Computed values

Task: estimate the r2SCAN result for Sc2MnFeAu8 (I4/mmm).
Answer: DOS within ~0.4 eV of EF 0.396 states/eV per atom, spin polarization near EF -13.93 % and largest local spin magnetic moment μ_spin 4.347 μ_B

Task: estimate the PBEsol result for MgCd3S3Se (P3m1) ((0001) biaxial strain, ε = +2.4%).
Answer: computed band gap 1.06 eV

Task: estimate the PBEsol result for NbAu6Ga (P4/mmm).
Answer: enthalpy of formation 0.02 eV atom⁻¹

Q: What does r2SCAN give for Al2NP (R3m) (-4.5% biaxial strain in the (0001) plane, other dimensions held)?
A: The average distance from each atom to its closest neighbor is 1.979 Å, the shortest P nearest-neighbour distance is 2.201 Å and the largest P–ligand distance in the first coordination shell is 2.292 Å.